Q: What does PBEsol give for an aluminum substitutional on tin (AlSn) in Ge7Sn in P3m1 (sublattice concentration 1/4)?
A: The lattice parameter a is 4.061 angstrom, the lattice parameter c is 13.43 angstrom, the ⟨d⟩ from the doped site to its 4 NNs is 2.460 angstrom and the relative change in volume per atom is -1.575 %.